First-principles data

According to HSE06, Mg2HfZrRh2Ga2 in P-4m2 (remark: doubtful: it includes the strain energy of another functional's geometry) has an energy relative to the composition-weighted average of MgHfRhGa and MgZrRhGa in their F-43m forms of -0.236 meV per atom. According to PBEsol, Zr2RuZn in P4/mmm has a volume of 17.4 Å³ per atom. At the AM05 level, an Al_{B} center in Ni2B (dinickel boride) in I4/mcm (25% Al) (remark: doubtful: the k-mesh, or the interpolation on it, may be too coarse) shows a density of states within about 0.4 eV of the Fermi energy of 0.669 states/eV per atom. According to r2SCAN+rVV10, a N_{O} center (next to 1 Pd) in Sr2PdO4 in Pbam (1 in 16) has a total spin magnetic moment of the cell of 1 Bohr magnetons and a highest spin moment of any atom of 0.683 Bohr magnetons. At the HSE06 level, a Vac_{Ni}⁰ center in LaZrNi2Ge2 in P-3m1 (24-atom cell) shows a density of states within about 0.4 eV of the Fermi energy of 0.372 states/eV per atom. At the r2SCAN level, Ta6SnPb in F4132 shows a density of states within about 0.4 eV of the Fermi energy of 0.901 states/eV per atom. According to PBEsol, La2CoAuC in P4/mmm has a calculated VBM–CBM gap of 0.00 eV. According to HSE06, a neutral In vacancy in InAu2Bi in Pmmn (32-atom cell) has a density of states within about 0.4 eV of the Fermi energy of 0.342 states/eV per atom. At the TASK level, a Pd_{In} center in InGaO3 II (1 in 8) shows a total spin magnetic moment of the cell of 1 Bohr magnetons and a highest spin moment of any atom of 0.632 Bohr magnetons. According to HSE06, the (110) surface of wolframite-type ScTaO4 in P2/c (7.3 Å film) has a calculated VBM–CBM gap of 5.07 eV. According to HSE06, a Vac_{Nb}⁰ center in HfTi5Nb2N8 in I4/mmm (32-atom cell) has a density of states within about 0.4 eV of the Fermi energy of 0.323 states/eV per atom. According to LDA, Pt2Si (diplatinum silicide) in P31m has a density of states within about 0.4 eV of the Fermi energy of 0.191 states/eV per atom. At the r2SCAN level, the (010) W3B surface in Cmcm (13.8 Å film) shows a work function φ of 5.05 eV. At the r2SCAN level, the (100) surface of CaCo2Si2 in I4/mmm (5.8 Å film) shows a surface energy per unit area of 1.98 J/m2. According to r2SCAN+rVV10, the (001) surface of HfCo4Ge6 in I-42m (12.8 Å film) has a density of states within about 0.2 eV of the Fermi energy of 0.414 states/eV per atom. At the r2SCAN level, ScZn4Ga2 in P2/m shows a calculated VBM–CBM gap of 0.00 eV. At the HSE06 level, La4InGa3O12 in P-1 shows an energy relative to the composition-weighted average of LaInO3 and LaGaO3 in their Pnma forms of 17.12 meV per atom. At the PBEsol level, the (010) Sc3Rh surface in Pnma (4.2 Å film) shows a density of states within about 0.2 eV of the Fermi energy of 0.863 states/eV per atom. At the PBEsol+DMFT level, a Se_{S} center (4-fold site) in BaCo2S3 in Cmcm (1 in 12) shows a largest paramagnetic-state d-shell local moment at long times of 1.091 Bohr magnetons and a highest instantaneous on-site magnetic moment of the d electrons of 1.768 Bohr magnetons. According to HSE06, HfZrCo2Ni2Zn2 in P-4m2 (remark: doubtful: it includes the strain energy of another functional's geometry) has an energy relative to the composition-weighted average of ZrCoNiZn and HfCoNiZn in their F-43m forms of 0.265 meV per atom. At the PBEsol level, the (100) Sr4Au2N surface in I4/mmm (7.6 Å film) shows a density of states within about 0.2 eV of the Fermi energy of 0.596 states/eV per atom. At the LDA level, the (010) MgZn3SeTe3 surface in Cm (10.7 Å film) shows a VBM depth below vacuum of 5.63 eV. At the HSE06 level, a neutral Mg vacancy (14-fold site) in Mg6Ag5Sn in C2/m (24-atom cell, from the pure elements) (remark: doubtful: it includes the strain energy of another functional's geometry) shows an E_form of 1.12 eV. According to r2SCAN+SOC, a Lu_{Sc} center (site 1 of 3) in Sc5SiS5 in C2/m (1 in 20) has a density of states within about 0.4 eV of the Fermi energy of 0.219 states/eV per atom. At the r2SCAN level, an O_{i}⁰ center in Fe6PdNi5 in Cmmm (36-atom cell, from the pure elements) (remark: doubtful) shows an E_form of 0.93 eV. At the LDA level, a N_{P}⁰ center in In3N2P in Cc (36-atom cell, from the pure elements) (remark: doubtful: it includes the strain energy of another functional's geometry) shows an E_form of 0.39 eV. At the MS1 level, Zr5Te4 in I4/m shows a density of states within about 0.4 eV of the Fermi energy of 0.640 states/eV per atom. At the r2SCAN level, Sr2LaRh in R3m shows a unit cell dimension a of 4.210 Å, a cell length c of 31.82 Å, a volumetric mass density of 4.254 g cm⁻³, a mean NN distance of 3.209 Å and a smallest interatomic separation of 2.767 Å. According to HSE06, a Se_{S} center (3-fold site) in AgAuS2 in P21/c (12.5% Se) has a unit cell dimension a of 6.316 Å, a b-axis length of 8.981 Å, a cell length c of 6.498 Å, a doped-site bond distance d_avg, averaged over the 3 nearest neighbours of 2.505 Å and a change in average atomic volume of 1.367 %. At the HISS level, a nanosheet of ScSb5Se6Te3 in Cm (2 layers) (remark: doubtful) shows a VBM depth below vacuum of 4.30 eV. At the PBEsol level, Pt2Ni3Al5 in P2/m shows a density of states within about 0.2 eV of the Fermi energy of 0.356 states/eV per atom. According to PBEsol, Sb substituting for Te (next to 2 Hf and 1 Pt) in a sheet of Hf2PtSe4Te2 (1 in 10) (remark: doubtful) has a work function φ of 4.64 eV.